DFT results

| Crystal | System | Method | Remark | Result |
|---|---|---|---|---|
| clean (110) surface of NiAl | surface Ni atom (bonded to 6 Al and 4 Ni, and to Al of the adsorbate; 0.2 Å below the adsorbate-free surface's top heavy atom) beside intact adsorbed AlMe2(OiPr), adsorbed at an areal density of 1.08/nm² | PBEsol ΔSCF on r2SCAN+rVV10 geometries | its lab check passed, but had no case like this | E$_B$(Ni 2p3/2) (E$_F$ = 0, calibrated to one experimental line) 852.86 eV; Ni 2p3/2 binding energy shift relative to the substrate peak -0.01 eV |
| pristine NiSi(010) in the Pnma setting with b as the smallest lattice parameter | surface Ni atom (bonded to 4 Si, and to C of the adsorbate; 0.1 Å above the adsorbate-free surface's top heavy atom) beside reacted hexafluorobutadiene (split into C4F5 (on Ni and Si) and F (on Si)), adsorbed at an areal density of 0.89/nm² | PBEsol ΔSCF on r2SCAN+rVV10 geometries | its lab check passed, but had no case like this; the thin slab distorts; the surface is metastable, as it has a lower form; its calibration, in a metal, may not carry over; other products may be lower | E$_B$(Ni 2p3/2) (E$_F$ = 0, calibrated to one experimental line) 853.21 eV |